DFT results

[r2SCAN on r2SCAN+rVV10 geometries] a free-standing (110) film of 4 cation layers cut from α-PbO2-type (Pbcn) GeO2, indexed on a 4.3 × 5.3 × 4.8 Å cell, with 3 H2O taken up on each face per 33 Å² cell (remark: not checked against measurements): E_rel (refs. bulk P42/mnm rutile and free H2O, 0 K) = -60.7 meV per cation, relative energy of the corresponding bulk phase (bulk rutile, P42/mnm, taken as zero) = 108.8 meV per cation